Q: What does HSE06 on r2SCAN geometries give for an O atom (bonded to 2 In and 1 Ga; 3.49 Å from the defect) at an O vacancy holding two H (charge +2; as one H on metal and a hydroxyl; the missing O was bonded to 1 In and 2 Ga; nearest metals In at 2.0 Å, Ga at 2.2 Å, Ga at 2.2 Å, Ga at 3.2 Å and In at 3.3 Å) in amorphous In-Ga oxide (In:Ga = 1:1) (remark: such values missed their lab check; a learned potential made the glass; the structure isn't a minimum in HSE06)?
A: The quadrupole coupling C_Q of ¹⁷O is 5.60 MHz.

Q: What does optB88-vdW//r2SCAN+rVV10 give for the reaction MoCl5 → MoCl4* + Cl* at a full inhibitor layer of ethanol (bound by EtOH → C2H5O* + ½ H2; 6.7 per nm²) on bare TiN(100) (1.78 nm² cell) (remark: not checked against measurements; a product has no bond to the surface, and might desorb)?
A: The reaction energy (from the separated reactants to the adsorbed products) is -1.41 eV.

Task: estimate the r2SCAN result for silicon(IV) oxide [P3_121] (α-quartz type, uniaxial deformation normal to (11-20), no lateral cell relaxation) (remark: not checked against measurements).
Answer: ideal strength in uniaxial strain (first peak of the true stress) 43.5 GPa, engineering tensile strain at the peak stress 30 % and ratio of the ideal strength to the longitudinal modulus 0.510

Task: estimate the RPBE ΔSCF on r2SCAN+rVV10 geometries result for a surface Ir atom (bonded to H and 12 Ir; 3.5 Å below the adsorbate-free surface's top heavy atom) beside reacted Ta(NMe2)5 (split into C10H28N5Ta (on Ir and O) and 2 × H (on Ir)) on Ir(111)-(2×2) with 0.25 ML of O in fcc sites (coverage 0.98 × 10¹⁴ cm⁻²) (remark: its lab check passed, but had no case like this; other products may be lower).
Answer: core-level Ir 4f7/2 binding energy (from the Fermi level, calibrated to one measured line) 60.79 eV and core-level Ir 4f7/2 binding-energy shift (relative to the substrate's own line) -0.02 eV

Task: estimate the transition-state theory on rev-vdW-DF2//r2SCAN+rVV10 result for the reaction Ru(PhEt)(Et-chd) → Ru(Et-chd)* + PhEt* (Ru(PhEt)(Et-chd) = (1-ethyl-1,4-cyclohexadiene)(ethylbenzene)ruthenium) on clean (111) surface of platinum (surface cell area 1.07 nm², p = 10 Pa) (remark: this method missed its lab check on sticking probabilities; a higher saddle may lie on the way; an upper limit; crowded by its periodic images; its electronic state is in doubt; no saddle was found; the adsorbed molecule has a nearly broken bond).
Answer: log10 of the net rate per site in s⁻¹, ignoring competing reactions (150 °C) 4.2, log10 of the net rate per site in s⁻¹, ignoring competing reactions (250 °C) 4.1, log10 of the net rate per site in s⁻¹, ignoring competing reactions (350 °C) 4.1 and log10 of the net rate per site in s⁻¹, ignoring competing reactions (450 °C) 4.0

Q: What does PBEsol give for Sb at a Si site of the [001] Σ5 (310) symmetric tilt grain boundary in C1 (CaF2-type) CoSi2 (1 solute atom per 0.89 nm²) (remark: not checked against measurements; the fracture surfaces are metastable)?
A: The Rice-Wang change in the work of separation per solute atom (negative if embrittling) (solute at its most stable site on either fracture surface) is -1.92 eV.

Task: estimate the r2SCAN result for Ru interstitial in a-LaAlO3 (in the -1 charge state, mean over the most stable site of each cell) (remark: this method missed its lab check; a learned potential made the glass).
Answer: distance from Ru to its nearest atom 2.04 Å

Q: What does ωB97M-V//r2SCAN+rVV10 give for the reaction ZrCl3* + F* + HCl(g) → ZrCl4* + HF(g) at a top Zr atom (originally bonded to 6 F) on (100) face of β-ZrF4 (1.54 nm² slab cell) (remark: not checked against measurements; a state may be metastable)?
A: The reaction energy of the ligand's uptake is 0.82 eV.

Q: What does r2SCAN-D4/SMD//B3LYP-D4 with no outer waters give for the aqueous conversion of [Ce(C2HO4)(H2O)7]²⁺ (capped square antiprismatic, doublet, ligand bound by 2 carboxyl O, protonated at carboxyl O) to [Ce(C2HO4)(H2O)8]²⁺ (tricapped trigonal prismatic, doublet, ligand bound by 1 carboxyl O, protonated at carboxyl O) (balanced by liquid water; ligand, in any protonation state: oxalate) (remark: not checked against measurements; Ce's f orbital was held fixed, which can move it by several kJ/mol)?
A: The standard Gibbs energy change at 25 °C is 5.2 kJ/mol.

Q: What does RPBE on rescaled rev-vdW-DF2 geometries give for one germanium atom incorporated in MnP-type RhSi at the silicon lattice site 4.2 Å below the (011) surface terminated by silicon (c > a > b cell setting) (remark: the same calculation in rev-vdW-DF2 missed its lab check on pure metals)?
A: The substitution energy (Ge taken from solid Ge, Si returned to solid Si) is 0.68 eV.

Q: What does RPBE on r2SCAN+rVV10 geometries give for isolated sodium atom on a free-standing hexagonal BN monolayer with a divacancy (remark: not checked against measurements; leaving the opening costs more)?
A: The barrier to pass through the sheet from where it lands is 2.16 eV.

Q: What does r2SCAN give for carbon [Fd-3m] ([110] tensile deformation with full transverse and shear relaxation)?
A: The lowest phonon frequency (over a small supercell's wavevectors without the translations, negative if imaginary, at 12.5% tensile strain) is 17.11 THz and the lowest phonon frequency (over a small supercell's wavevectors without the translations, negative if imaginary, at 17.5% tensile strain) is 13.88 THz.

Q: What does ωB97M-V/SMD//B3LYP-D4 with 12 explicit outer waters give for aqueous [PtCl2(OH)3(H2O)]⁻ (octahedral, singlet)?
A: The total intrinsic atomic orbital charge on the outer waters is -0.21 e.

Q: What does CCSD(T)//ωB97X-D3(BJ) give for the gas-phase oxidative addition W(CO)5 + HCl → WHCl(CO)5 (remark: the same calculation in ωB97M-V missed its lab check on transition metals' reaction enthalpies)?
A: The reaction enthalpy at 298 K is -111.5 kJ/mol.

Q: What does r2SCAN+rVV10 give for a free-standing (110) film of 7 cation layers cut from zinc blende (F-43m) ZnO (hkl relative to a 4.5 Å × 4.5 Å × 4.5 Å cell, unpassivated) (remark: not checked against measurements)?
A: The surface energy (mean of both faces) is 1.3 J/m2, the energy relative to the bulk wurtzite (P63mc) phase is 366.3 meV per cation, the energy of the crystal that it was cut from relative to the bulk wurtzite (P63mc) phase is 17.1 meV per cation and the magnitude of the difference between its faces' vacuum levels is 0.00 eV.

Q: What does B2GP-PLYP-D3(BJ)//ωB97X-D3(BJ) give for the gas-phase reaction e + RhBr(CO)2 → Rh(CO)2 + Br⁺ + 2e (remark: not checked against measurements)?
A: The thermochemical threshold energy at 0 K is 14.85 eV.